Task: estimate the RPA@PBEsol result for Co$_{2}$Rh [#227] (remark: doubtful: it includes the strain energy of another functional's geometry).
Answer: heat of formation 0.01 eV/atom

Task: estimate the LAK result for C$_{2}$CdInZr$_{4}$ [#187].
Answer: calculated band gap 0.00 eV

Q: What does SCAN+rVV10 give for Co$_{2}$Mg [#227]?
A: The heat of formation is -0.02 eV/atom.

Task: estimate the PBEsol result for MnOsSi$_{2}$ [#4] (at 12 GPa).
Answer: V/N 11.7 A^3/atom

Q: What does WC give for Ca$_{3}$Sr$_{3}$Zn$_{2}$ [#25]?
A: The density of states within about 0.4 eV of the Fermi energy is 0.875 states/eV per atom.

Experiment gives unstrained CO3Pb (Pnma) a band gap of 4.4 eV.
Q: What does HSE06 give for CO$_{3}$Pb [#59] (on the lattice of BaCO3)?
A: The calculated band gap is 4.78 eV.

Q: What does r²SCAN give for KCdCO3H [P-6m2]?
A: The V/N is 13.4 A^3/atom.

Q: What does LDA give for Ca$_{2}$CdO$_{3}$ [#71]?
A: The elastic Debye temperature θ$_{D}$ is 527.2 K.

Q: What does PBEsol give for CoGe [P63/mmc] (started as P63/mmc)?
A: The heat of formation is -0.23 eV/atom.

Task: estimate the r2SCAN+rVV10 result for InS$_{2}$Sb [#160] (+1.5% biaxial strain in the (0001) plane).
Answer: length of lattice vector a 3.959 Å, c 22.93 Å, density 4.811 g/cm3, mean nearest-neighbour (NN) spacing 2.787 Å, shortest Sb nearest-neighbour distance 2.692 Å and longest Sb–neighbour distance in the first coordination sphere 2.872 Å

Task: estimate the r²SCAN result for Nb$_{9}$Ta [#123] (+1% biaxial strain in the (001) plane).
Answer: length of lattice vector a 3.333 Å, c 16.30 Å, density 9.326 g/cm3, mean nearest-neighbour (NN) spacing 2.863 Å, shortest Nb nearest-neighbour distance 2.858 Å and longest Nb–neighbour distance in the first coordination sphere 2.872 Å

Q: What does PBEsol give for B$_{2}$Fe$_{3}$ [#127] (at 6 GPa)?
A: The magnetization M is 0.97 μ_B/atom.

Task: estimate the r²SCAN result for Ge$_{3}$Si$_{4}$Sn [#25] (+3% biaxial strain in the (010) plane).
Answer: min. optical phonon freq. at Γ (imag. as negative) 77.53 cm^-1

Q: What does AM05 give for Nb2Fe3Sn2 [R3m]?
A: The hole effective mass (harmonic mean over directions) is 1.132 m_e.

Task: estimate the BEEF-vdW result for Au$_{3}$Sn [#59].
Answer: V/N 20.4 A^3/atom

Q: What does r²SCAN give for NbTa$_{2}$W$_{5}$ [#69]?
A: The length of lattice vector a is 6.414 Å, the b is 6.418 Å, the c is 12.85 Å, the density is 17.25 g/cm3 and the mean nearest-neighbour (NN) spacing is 2.773 Å.